Simulation summary

formula, symmetry, case, theory, remark, result
CoMgCaF6, "P-31c, trigonal", 300 K, r2SCAN+U, -, frequency at 50% cumulative lattice thermal conductivity 66 cm^-1; frequency at 90% cumulative lattice thermal conductivity 199 cm^-1
VLiCs2O4, "Cmc21, orthorhombic", electrons, r2SCAN + spin-orbit coupling, "The electrons are so heavy that they may hop rather than move in bands, which the calculation assumes", peak τ-scaled power factor σS²/τ at 300 K 7.1 ×10¹⁰ W/(m K² s); peak τ-scaled power factor σS²/τ at 600 K 6.6 ×10¹⁰ W/(m K² s); peak τ-scaled power factor σS²/τ at 900 K 5.4 ×10¹⁰ W/(m K² s)
InLaBa2O5, "Cmc21, orthorhombic", -, DFT (r2SCAN), signs depend on the cell's orientation, ionic Pockels tensor component r42^ion -0.85 pm/V; ionic Pockels tensor component r13^ion 0.47 pm/V; ionic Pockels tensor component r51^ion 0.35 pm/V; ionic Pockels tensor component r23^ion -0.11 pm/V; ionic Pockels tensor component r33^ion -0.16 pm/V
CsLiSO3·2H2O, Cm, holes, HSE06 + spin-orbit coupling, -, absolute Seebeck coefficient S(T = 600 K) at doping level N = 1e+18 cm⁻³ 788 uV/K; absolute Seebeck coefficient S(T = 600 K) at doping level N = 1e+19 cm⁻³ 590 uV/K; absolute Seebeck coefficient S(T = 600 K) at doping level N = 1e+20 cm⁻³ 391 uV/K; absolute Seebeck coefficient S(T = 600 K) at doping level N = 1e+21 cm⁻³ 191 uV/K